DFT results

Ba2Pt8As [Cm] by rev-vdW-DF2 => density of states within about 0.4 eV of the Fermi energy 0.531 states/eV per atom
Ag₅Al [No. 59], germanium on the aluminum site, 1 in 4 by r2SCAN (remark: doubtful: the k-mesh, or the interpolation on it, may be too coarse) => a 4.010 angstrom, length of lattice vector b 8.800 angstrom, unit-cell parameter c 5.780 angstrom
Al₄GaNP₄ [No. 44] by r2SCAN => density 2.876 g/cm3, average nearest-neighbor distance 2.187 angstrom, a 3.738 angstrom, length of lattice vector b 18.76 angstrom, unit-cell parameter c 5.196 angstrom, ⟨d_NN⟩ for Ga 2.174 angstrom
Sr₂Mn₂SnO₈(110) slab [No. 12], 15.5 Å film by PBEsol => γ_surf 0.80 J/m2
Ti₂Ru₅Al₃ [No. 10] by r2SCAN => theoretical band-gap energy 0.00 eV
MnCo2Al [Fm-3m], Pb substituting for Mn, 1 in 8 by PBEsol+DMFT => largest persistent d-electron local moment in the paramagnet 3.292 μ_B, maximum short-time (τ = 0) d-shell moment 3.501 μ_B
Ba₃Pd₇In₂ [No. 12] by r2SCAN => formation energy from the elements -0.64 eV per atom
MnAu₂Zn, slab model of the (110) surface, about 9 Å thick, with Ag for the outermost Au by AM05 => electron work function 4.27 eV
YScZnIn [F-43m] by r2SCAN+rVV10 => cell volume per atom 22.3 A^3/atom
BaCa4Te5 [C2/m], neutral Ca vacancy (site 2 of 2), 30-atom cell, from the pure elements by PET-OMat-S (machine-learned potential) => defect formation enthalpy ΔH_f 5.04 eV
IrPTe [No. 61], tin on the phosphorus site, 1 in 8 by r2SCAN+rVV10 => substitution energy 1.68 eV
Y₂Fe₃Al(101̄0) slab [No. 194], 4.5 Å film by PBEsol+SOC => electron work function 2.95 eV
Hg₃S₂Se [No. 36] by PBEsol (remark: without LO-TO splitting) => maximum zone-center phonon frequency (no LO-TO splitting) 275 cm⁻¹
In₂S₃ [No. 55], freestanding sheet, 2 layers by LDA => hole effective mass (harmonic mean over directions) 0.544 mₑ
V₂RuSi₂ [No. 127] by PBEsol => theoretical band-gap energy 0.00 eV
16H polytype of CdI₂ [No. 186] by HSE12s => theoretical band-gap energy 3.31 eV; vs measured: CdI2 (phase not stated): band gap 3.1 eV (bulk)